Si0.5625Ge0.40625Sn0.03125/Si on Si(001) was studied in HSE06 with spin–orbit coupling, where its CBM of Si relative to Si0.5625Ge0.40625Sn0.03125 equals -0.130 eV, its VBM of Si0.5625Ge0.40625Sn0.03125 relative to Si equals 0.534 eV, its calculated band gap of Si0.5625Ge0.40625Sn0.03125 equals 0.719 eV and its calculated band gap of Si equals 1.123 eV.

Within HSE06 with spin–orbit coupling, Hg0.25Mg0.75Te/Hg0.6875Cd0.3125S0.0625Te0.9375 on CdTe(001) is found to have a CBM of Hg0.6875Cd0.3125S0.0625Te0.9375 relative to Hg0.25Mg0.75Te of -1.110 eV, a VBM of Hg0.25Mg0.75Te relative to Hg0.6875Cd0.3125S0.0625Te0.9375 of -0.630 eV, a calculated band gap of Hg0.25Mg0.75Te of 1.799 eV and a calculated band gap of Hg0.6875Cd0.3125S0.0625Te0.9375 of 0.058 eV.

the junction between Al0.375Ga0.625N and Al0.6875Ga0.3125N, strained to AlN (0001) was studied in HSE06 with spin–orbit coupling, where its CBM of Al0.6875Ga0.3125N relative to Al0.375Ga0.625N equals 0.419 eV, its calculated band gap of Al0.375Ga0.625N equals 4.133 eV and its calculated band gap of Al0.6875Ga0.3125N equals 4.797 eV.

Within a dielectric-dependent hybrid with spin–orbit coupling, β-Al0.75In0.5Ga0.75O3/β-In0.25Ga1.75O3 on β-In0.25Ga1.75O3(010) is found to have a CBM of β-In0.25Ga1.75O3 relative to β-Al0.75In0.5Ga0.75O3 of -0.240 eV, a calculated band gap of β-Al0.75In0.5Ga0.75O3 of 4.944 eV and a calculated band gap of β-In0.25Ga1.75O3 of 4.747 eV.

the junction between β-Al0.75In0.5Ga0.75O3 and β-Al0.75In0.25GaO3, strained to β-Al0.75In0.5Ga0.75O3 (−201) was studied in a dielectric-dependent hybrid with spin–orbit coupling, where its CBM of β-Al0.75In0.25GaO3 relative to β-Al0.75In0.5Ga0.75O3 equals 0.188 eV, its calculated band gap of β-Al0.75In0.5Ga0.75O3 equals 4.957 eV and its calculated band gap of β-Al0.75In0.25GaO3 equals 5.305 eV.

MgS0.5625Te0.4375/MgSe0.8125Te0.1875 on InP(001) was studied in HSE06 with spin–orbit coupling, where its CBM of MgSe0.8125Te0.1875 relative to MgS0.5625Te0.4375 equals -0.212 eV, its VBM of MgS0.5625Te0.4375 relative to MgSe0.8125Te0.1875 equals 0.325 eV, its calculated band gap of MgS0.5625Te0.4375 equals 2.755 eV and its calculated band gap of MgSe0.8125Te0.1875 equals 2.869 eV.

the junction between In0.875Ga0.125As0.5Sb0.5 and In0.9375Al0.0625As0.75Sb0.25, strained to GaSb (001) was studied in HSE06 with spin–orbit coupling, where its CBM of In0.9375Al0.0625As0.75Sb0.25 relative to In0.875Ga0.125As0.5Sb0.5 equals -0.168 eV, its VBM of In0.875Ga0.125As0.5Sb0.5 relative to In0.9375Al0.0625As0.75Sb0.25 equals 0.221 eV, its calculated band gap of In0.875Ga0.125As0.5Sb0.5 equals 0.122 eV and its calculated band gap of In0.9375Al0.0625As0.75Sb0.25 equals 0.175 eV.

Within HSE06 with spin–orbit coupling, the junction between InAs0.5P0.5 and In0.5625Ga0.4375As, strained to InP (001) is found to have a CBM of In0.5625Ga0.4375As relative to InAs0.5P0.5 of -0.095 eV, a VBM of InAs0.5P0.5 relative to In0.5625Ga0.4375As of -0.138 eV, a calculated band gap of InAs0.5P0.5 of 0.834 eV and a calculated band gap of In0.5625Ga0.4375As of 0.601 eV.

Within a dielectric-dependent hybrid with spin–orbit coupling, the junction between K0.5Ag0.5TaO3 and NaNbO3, strained to K0.5Ag0.5TaO3 (001) (remark: this method failed a lab check: barrier for electrons) is found to have a CBM of NaNbO3 relative to K0.5Ag0.5TaO3 of -0.436 eV.

Within HSE06 with spin–orbit coupling, the junction between AlSb and Hg0.1875Zn0.8125Te, strained to AlSb (110) (remark: this method failed a lab check: barrier for electrons) is found to have a CBM of Hg0.1875Zn0.8125Te relative to AlSb of -0.309 eV.

the junction between In0.125Al0.875As0.0625Sb0.9375 and In0.0625Al0.25Ga0.6875As0.375Sb0.625, strained to GaSb (110) was studied in HSE06 with spin–orbit coupling, where its CBM of In0.0625Al0.25Ga0.6875As0.375Sb0.625 relative to In0.125Al0.875As0.0625Sb0.9375 equals -0.671 eV, its VBM of In0.125Al0.875As0.0625Sb0.9375 relative to In0.0625Al0.25Ga0.6875As0.375Sb0.625 equals -0.116 eV, its calculated band gap of In0.125Al0.875As0.0625Sb0.9375 equals 1.324 eV and its calculated band gap of In0.0625Al0.25Ga0.6875As0.375Sb0.625 equals 0.538 eV.

the junction between GaSb and AlP0.0625Sb0.9375, strained to GaSb (001) was studied in HSE06 with spin–orbit coupling, where its CBM of AlP0.0625Sb0.9375 relative to GaSb equals 0.401 eV, its VBM of GaSb relative to AlP0.0625Sb0.9375 equals 0.501 eV, its calculated band gap of GaSb equals 0.589 eV and its calculated band gap of AlP0.0625Sb0.9375 equals 1.491 eV.